We ran r2SCAN on ordered EuSe0.5Te0.5 [Pmmn] and found that its V/N is 32 Å3/atom.
We ran MACE-MPA-0 (machine-learned potential) on Ca2LaO3 [P-3m1] and found that its V/N is 15 Å3/atom.
We ran PET-OMat-S (machine-learned potential) on YZn3Ga4 [P4/mmm] and found that its V/N is 19 Å3/atom.
We ran vdW-DF3-opt1 on HfSnSe3Te [P3m1] and found that its V/N is 26 Å3/atom.
When Zn2GeSeS3 [Cm] is calculated with PBEsol, the V/N is 21 Å3/atom.
We ran HSE12s on Ba4InGa5Si2 [Imm2] and found that its V/N is 29 Å3/atom.
When TiRuAl2 [P4/mmm] is calculated with LDA, the V/N is 14 Å3/atom.
We ran r²SCAN+rVV10 on Sr2Sb2O2S3 [C2/m] (-2.4% biaxial strain in the (001) plane) and found that its V/N is 21 Å3/atom.
When AsOF [P21] is calculated with HSE06+D3(BJ), the V/N is 17 Å3/atom.
When Ti2MoPd [Fm-3m] is calculated with r2SCAN, the V/N is 15 Å3/atom.
We ran LDA on VWPt6 [P-6m2] and found that its V/N is 15 Å3/atom.
When ScAlN2 [C2/m] is calculated with TM, the V/N is 10 Å3/atom.
When SrAg3Ga [I4mm] is calculated with PBEsol, the V/N is 22 Å3/atom.
We ran PBEsol on NaSe3 [Imm2] and found that its V/N is 25 Å3/atom.
We ran HSE06 on Y2S2Te [Immm] and found that its V/N is 30 Å3/atom.
When Ta2CoRu5 [I4/mmm] is calculated with r²SCAN+SOC, the V/N is 14 Å3/atom.